First-principles data

DFT-r2SCAN run on tungstenite (tungsten disulfide) in P63/mmc, #194, vacancy–vacancy complex (V(S)–V(S)), 2H polytype, at the measured lattice, charge 0 (remark: the vacancy's electrons may be shared out unevenly) finished: average Bader charge of 3 W atoms 1.6 Å from the defect center = 0.96 e, average Bader charge of 12 S atoms 3.4 Å from the defect center = -0.68 e, Bader atomic charge at a single S site (distance to defect centre: 4.9 Å) = -0.68 e
r2SCAN on r2SCAN+rVV10 geometries run on bare W(110) surface, surface W atom (bonded to 10 W, and to Mo of the adsorbate; level with the adsorbate-free surface's top heavy atom; one of 2 alike) beside reacted MoCl5 (split into Cl2Mo (on W) and 3 × Cl (on W)), coverage 0.88 per nm² (remark: other products may be lower) finished: net Bader charge of the tungsten atom in the ground state = 0.06 e, net Bader charge of the core-ionized tungsten atom, core-hole charge included = -0.57 e